Computed values

| Compound | Theory | Remark | Result |
|---|---|---|---|
| HfTe$_2$(0001) grown on Bi$_2$OS$_2$(001) | r2SCAN+rVV10 | this method failed a lab check: work of separation | work of separation 0.31 J/m² |
| tetragonal ZrO$_2$(001) grown on CaZnF$_4$(001) | r2SCAN+rVV10 | - | work of separation 1.98 J/m²; shortest distance across 2.06 Å; interface dipole -0.19 eV |
| CuInS$_2$(110) grown on GaAs(110) | r2SCAN+rVV10 | - | work of separation 1.43 J/m²; shortest distance across 2.35 Å; interface dipole 0.11 eV |
| cubic TaN(100) grown on K$_2$UO$_4$(001) | r2SCAN+rVV10 | this method failed a lab check: work of separation | work of separation 1.05 J/m² |
| WS$_2$(0001) grown on Cu$_3$TaS$_4$(110) | r2SCAN+rVV10 | - | work of separation 0.39 J/m²; shortest distance across 2.21 Å; interface dipole -0.48 eV |
| Rb$_2$PtS$_2$(011) grown on cubic ZrO$_2$(111) | r2SCAN+rVV10 | - | work of separation 0.54 J/m²; shortest distance across 2.81 Å; interface dipole -1.48 eV |
| PtTe$_2$(0001) grown on BaSe$_3$(101) | r2SCAN+rVV10 | this method failed a lab check: work of separation | work of separation 0.43 J/m² |
| Sn$_2$S$_3$(001) grown on MgS(100) | r2SCAN+rVV10 | - | work of separation 0.36 J/m²; shortest distance across 2.66 Å; interface dipole 0.25 eV |
| SrMg$_2$N$_2$(0001) grown on CuAlS$_2$(101) | r2SCAN+rVV10 | - | work of separation 1.38 J/m²; shortest distance across 1.79 Å; interface dipole -2.57 eV |
| ZrSe$_2$(0001) grown on PbPo(100) | r2SCAN+rVV10 | - | work of separation 0.34 J/m²; shortest distance across 3.58 Å; interface dipole 0.59 eV |
| BaSe(100) grown on GdNbO$_4$(110) | r2SCAN+rVV10 | - | work of separation 0.84 J/m²; shortest distance across 2.72 Å; interface dipole 0.52 eV |
| YPt$_3$(100) grown on cubic ZnS(110) | r2SCAN+rVV10 | this method failed a lab check: work of separation | work of separation 1.71 J/m² |